amorphous HfO2 with an initial OH coverage of 6.7 nm⁻², after substitution of 3.3 OH/nm² by Br, cell area 1.20 nm² by r2SCAN+rVV10 (remark: a rebuilt layer, which a real surface needn't reach; one patch of a glass that a learned potential made) => mean QTAIM (Bader) atomic charge in the starting surface, surface Hf subsequently bonded to 1 added Br 2.71 e, mean Bader charge of surface Hf bonded to 1 added Br, after modification 2.66 e, pre-modification average Hf–O back-bond distance (bonds that remain unbroken) at surface Hf sites that bind 1 added Br 2.148 Å, average backbond length to O after the modification for surface Hf bound to 1 of the added Br (intact backbonds only) 2.162 Å
initially clean wurtzite ZnO(10-10) surface after adsorption of 1.5 H atoms per nm², cell area 1.34 nm² by r2SCAN+rVV10 => mean QTAIM (Bader) atomic charge in the starting surface, surface O subsequently bonded to 1 added H -1.24 e, mean Bader charge of surface O bonded to 1 added H, after modification -1.25 e, pre-modification average O–Zn back-bond distance (bonds that remain unbroken) at surface O sites that bind 1 added H 1.885 Å, average backbond length to Zn after the modification for surface O bound to 1 of the added H (intact backbonds only) 2.056 Å
initially bare, fully dehydroxylated (siloxane-bridged) α-quartz SiO2(0001) after loss of 7.0 O/nm² and uptake of 2 Cl per O lost, cell area 1.44 nm² by r2SCAN+rVV10 (remark: a rebuilt layer, which a real surface needn't reach) => initial mean Bader charge on lifted surface Si with 2 bonds to added Cl 3.35 e, mean Bader charge on the modified surface, lifted Si bonded to 2 added Cl 3.22 e, average pre-modification Si–O bond distance over the unbroken backbonds of lifted surface Si coordinated to 2 added Cl 1.609 Å, mean intact Si–O back-bond length after modification for a raised surface Si atom bound to 2 added Cl 1.610 Å
β-Si3N4(10-10) with 4.5 HF/nm² adsorbed on the bare surface, cell area 1.32 nm² by r2SCAN+rVV10 (remark: a rebuilt layer, which a real surface needn't reach) => mean QTAIM (Bader) atomic charge in the starting surface, surface Si subsequently bonded to 1 added F 3.12 e, mean Bader charge of surface Si bonded to 1 added F, after modification 3.26 e, pre-modification average Si–N back-bond distance (bonds that remain unbroken) at surface Si sites that bind 1 added F 1.666 Å, average backbond length to N after the modification for surface Si bound to 1 of the added F (intact backbonds only) 1.720 Å
initially bare α-Al2O3(0001), after adsorbing 0.7 HCl per nm², 1.37 nm² cell by r2SCAN+rVV10 => mean QTAIM (Bader) atomic charge in the starting surface, surface O subsequently bonded to 1 added H -1.71 e, mean Bader charge of surface O bonded to 1 added H, after modification -1.52 e, pre-modification average O–Al back-bond distance (bonds that remain unbroken) at surface O sites that bind 1 added H 1.791 Å, average backbond length to Al after the modification for surface O bound to 1 of the added H (intact backbonds only) 1.953 Å
Cl-adsorbed Al(100) (θ = 0.8 Cl/nm², initially adsorbate-free surface), cell area 1.27 nm² by r2SCAN+rVV10 => mean QTAIM (Bader) atomic charge in the starting surface, surface Al subsequently bonded to 1 added Cl 0.00 e, mean Bader charge of surface Al bonded to 1 added Cl, after modification 0.40 e, mean d(Al–Al) of intact back bonds, pre-modification, surface Al receiving 1 added Cl 2.839 Å, dbb(Al–Al), mean over intact back bonds, after modification, surface Al bonded to 1 added Cl 2.868 Å
F/AlN(10-10) with 2.2 F atoms nm⁻² adsorbed on the originally clean surface, cell area 0.93 nm² by r2SCAN+rVV10 => mean QTAIM (Bader) atomic charge in the starting surface, surface Al subsequently bonded to 1 added F 2.43 e, mean Bader charge of surface Al bonded to 1 added F, after modification 2.54 e, pre-modification average Al–N back-bond distance (bonds that remain unbroken) at surface Al sites that bind 1 added F 1.810 Å, average backbond length to N after the modification for surface Al bound to 1 of the added F (intact backbonds only) 1.879 Å
Si(100)(2×1)-H (one H atop each dimer atom) with 3.4 Br per nm² substituted for H, cell area 1.18 nm² by r2SCAN+rVV10 => mean QTAIM (Bader) atomic charge in the starting surface, surface Si subsequently bonded to 1 added Br 0.68 e, mean Bader charge of surface Si bonded to 1 added Br, after modification 0.54 e, mean d(Si–Si) of intact back bonds, pre-modification, surface Si receiving 1 added Br 2.373 Å, dbb(Si–Si), mean over intact back bonds, after modification, surface Si bonded to 1 added Br 2.373 Å